Computed values

Within rev-vdW-DF2, SiBrCl on the Sc/Si-terminated ScSi(010) surface (c < a < b setting) (remark: some starts fell apart, so it may be short-lived) is found to have a d_min(Cl–Sc), adsorbate Cl to surface Sc of 2.69 Å, a nearest-neighbor distance from adsorbate Si to surface Si of 2.40 Å, a d_min(Si–Sc), adsorbate Si to surface Sc of 3.13 Å, a d_min(Br–Sc), adsorbate Br to surface Sc of 2.89 Å, a Cl–Si bond length in the adsorbate of 2.56 Å and a Si–Br bond length in the adsorbate of 2.74 Å.